## bare β-Si3N4(0001), surface Si atom (bonded to 3 N, and to Br of the adsorbate; 0.3 Å below the adsorbate-free surface's top heavy atom) beside intact adsorbed HBr, coverage 0.67 per nm²
r²SCAN+rVV10 results
remark: the surface is metastable, as it has a lower form; at best metastable, as a reacted form is lower
shortest Si-N bond distance: 1.61 angstrom
longest Si-N bond distance: 1.78 angstrom
d(Si–Br_ads): 2.49 angstrom